Calculated properties

| compound | symmetry | case | functional | calculated bandgap energy [eV] | expt. |
|---|---|---|---|---|---|
| VNi8 | I4/mmm | (100) slab, slab thickness = 11.1 Å | PBEsol | 0.00 | - |
| CoPS | Pmn2_1 | (010) slab, slab thickness = 17.5 Å | HISS | 0.00 | bulk CoPS (pyrite-type derivative, tetragonal): band gap = 0.4 eV (298 K) |
| YFeSi | P4/nmm | (100) slab, slab thickness = 6.0 Å | r²SCAN | 0.00 | - |
| MnCuGa | - | (11-20) surface slab, ~8 Å thick | HSE06 | 0.00 | - |
| FeAl5 | Pmma | (001) slab, slab thickness = 13.9 Å | PBEsol | 0.00 | - |
| YAgSi | Pnma | (010) slab, slab thickness = 8.3 Å | r²SCAN | 0.00 | - |
| GeSiC | I4_1md | - | vdW-DF2 | 0.00 | - |
| Sc3CoIn3Ge2 | P-62m | (10-10) surface, 12.1 Å film | HSE06 | 0.00 | - |
| CaCuO2 | Cmcm | (001) slab, slab thickness = 3.8 Å | r²SCAN | 0.47 | bulk CaCuO2 (P4/mmm): band gap = 1.5 eV |
| RhNi4Cu4 | I4/mmm | - | r²SCAN | 0.00 | - |
| CrZrTaC3 | Imm2 | (010) slab, slab thickness = 4.5 Å | HSEsol | 0.00 | - |
| HfTiSnS6 | Cm | two-dimensional structure, 2-layer-thick film | r²SCAN | 0.97 | - |
| La4YSe5 | I4/mmm | (110) slab, slab thickness = 11.9 Å | r²SCAN | 0.00 | - |
| AcSCl | F-43m | (110) slab, slab thickness = 7.4 Å | HSE06 | 3.85 | - |
| Rb2LiAlH6 | Fm-3m | (110) slab, slab thickness = 8.4 Å | PBEsol | 1.96 | - |
| MgScNi | - | (001) surface slab, slab thickness of about 8 Å, indexed in the ordered cell, Mg atoms nearest the surface replaced with In | HSE06 | 0.00 | - |
| Ba5Sr4 | I4/mmm | (100) slab, slab thickness = 21.5 Å | HISS | 0.00 | - |
| HfTiInN | P-3m1 | (11-20) slab, slab thickness = 7.9 Å | optB88-vdW | 0.00 | - |
| Cd5SSe4 | I-4 | - | HISS | 1.97 | - |
| Nb2SC MAX phase | P63/mmc | (11-20) surface, 4.9 Å film | r²SCAN | 0.00 | bulk Nb2SC (P63/mmc): band gap = 0 eV (a metal, no gap) |
| BeCdSe2 | I-42d | (110) slab, slab thickness = 8.0 Å | HSE06 | 3.17 | - |
| Mo2CoNi2Si4 | P-3m1 | (11-20) slab, slab thickness = 5.6 Å | HSE06 | 0.00 | - |
| NiPtTe10 | C2/m | - | PBEsol | 0.00 | - |
| NbIrB3 | Cmcm | - | r²SCAN | 0.00 | - |